formula & symmetry & theory & ν (Hill average) & longitudinal wave velocity of the polycrystalline aggregate [km/s] & shear sound speed (polycrystalline) [km/s] & Debye temperature from elastic constants [K] \\
\hline
ordered Sc$_{0.75}$Al$_{0.25}$N & Pm-3m & DFT (PBE) & 0.191 & 9.994 & 6.177 & 915.6 \\